## a-SiO$_2$ with an OH site density of 4.1 sites/nm², reaction O-[C3H9Si]* + InMe3 → O-InMe2* + [C3H9Si]Me (InMe3 = trimethylindium) at a full inhibitor layer of (dimethylamino)trimethylsilane (bound by SiMe3(NMe2) + H* → SiC3H9* + C2H7N; 2.8 per nm²), less one molecule per cell,, 1.45 nm² cell, gas at 10 Pa
transition-state theory on r²SCAN+rVV10 results
remark: not checked against measurements; one patch of a glass that a learned potential made; the slab has a lower form; with estimated vibrations
log10 of the net rate per site in s⁻¹, ignoring competing reactions (150 °C): -19.3
log10 of the net rate per site in s⁻¹, ignoring competing reactions (250 °C): -16.0
log10 of the net rate per site in s⁻¹, ignoring competing reactions (350 °C): -13.7